Compound, Symmetry, Method, r2SCAN λ_ep at 0.1 e⁻/atom doping, Logarithmic average phonon frequency ω_log at a doping of 0.1 electrons per atom in r2SCAN [meV], "Superconducting critical temperature T_c at an electron doping of 0.1 per atom (anisotropic theory, r2SCAN) [K]", r2SCAN superconducting transition temperature at a doping of 0.1 electrons per atom [K]
BaLa₂O₄, Fd3̄m, DFT (r2SCAN), 1.21, 13.2, 14.5, 14.2
Ga₄AsP₃, P4̄3m, DFT (r2SCAN), 0.63, 12.0, 3.2, 3.1
HgP₄, P3̄m1, DFT (r2SCAN), 0.99, 13.4, 14.1, 11.1
germanium disulfide, P6₃mc, DFT (r2SCAN), 0.51, 22.9, 3.0, 3.1
AgScSe₂, P3̄m1, DFT (r2SCAN), 0.31, 14.4, 0.1, 0.1
In2S3, R-3m, DFT (r2SCAN), 0.31, 18.1, 0.1, 0.1